SevenNet-0 (machine-learned potential) run on Ag2V3S6Te (P-62m), (10-10) surface, 4.7 Å film finished: surface energy = 0.67 J/m²
r²SCAN+D3(BJ)-ATM run on Y2Pt4Ge3Si (P-4m2), neutral Si-on-Pt antisite (site 2 of 3), 30-atom cell, from the pure elements (remark: doubtful: it includes the strain energy of another functional's geometry) finished: formation energy = 1.14 eV
r²SCAN+D3(BJ) run on Sn3PtS8 (P2/m, monoclinic) finished: calculated smallest direct gap = 1.899 eV
rVV10 run on TaW2S4Se2 (Cm, monoclinic), 2D sheet, 2-layer slab finished: cleavage energy = 0.51 J/m²
r²SCAN+SOC run on HfZrTi3N5 (I4mm, tetragonal), substitutional C impurity at the N site (next to 1 Hf, 4 Ti and 1 Zr), 10% C-doped finished: density of states within about 0.4 eV of the Fermi level = 0.386 states/eV per atom
HISS run on Y2AgGe2 (P4/mbm, tetragonal), neutral Ge-on-Ag antisite defect, 30-atom supercell finished: density of states within about 0.4 eV of the Fermi level = 0.298 states/eV per atom
optB86b-vdW run on V3PdCu (I4mm, tetragonal) finished: density of states within about 0.2 eV of the Fermi level = 0.925 states/eV per atom
r²SCAN run on Fe3PdNi4 (Pmma, orthorhombic), neutral Pd-on-Fe antisite defect (site 1 of 3), 32-atom supercell finished: mean outward shift of the defect site's first shell of neighbours = 0.027 Å, largest shift of a host atom = 0.062 Å
r²SCAN run on Rb2VF2Cl4 (C2/m, monoclinic), (110) facet, d_slab = 5.6 Å finished: surface energy = 0.09 J/m²
HSE06+D3(BJ) run on Ta2Se9 (P-1), neutral Se vacancy (site 4 of 9), 44-atom cell (remark: doubtful: the cell, or its vacuum, may be too small for this result) finished: calculated widest gap near the Fermi level = 1.027 eV, calculated gap between filled and empty levels = 1.027 eV
r²SCAN+rVV10+SOC run on Ca2In3 (Fdd2, orthorhombic), (100) facet, d_slab = 5.4 Å finished: density of states within about 0.2 eV of the Fermi level = 0.565 states/eV per atom
GGA-PBEsol run on Sc4GaN5 (Immm, orthorhombic) finished: electron effective mass = 0.27 electron masses